Computed values

When Ti substituting for Al at the coincidence interface of Al-terminated θ-CuAl2(001) with O-terminated α-quartz SiO2(0001) (substituting on the most open Al site, one solute atom per 1.08 nm², matched at 3:5 surface cells, rotated by 15°, SiO2 strained by 3.5% and -0.4%) is calculated with DFT-r2SCAN (remark: not checked against measurements; an idealized interface, with no sites tried inside the SiO2; the partner has distorted), the E_seg vs. substitutional solute in bulk CuAl₂ (E_seg < 0: segregation favored) is 0.27 eV.
We ran DFT-PBEsol on Ni on the Al sublattice at the Σ5 (310)[001] symmetric tilt GB of θ-phase CuAl₂ (Γ = 1/0.91 atoms/nm²) (remark: not checked against measurements) and found that its lowest segregation energy, referenced to a substitutional site in bulk CuAl₂ (negative values favour segregation) is -0.94 eV.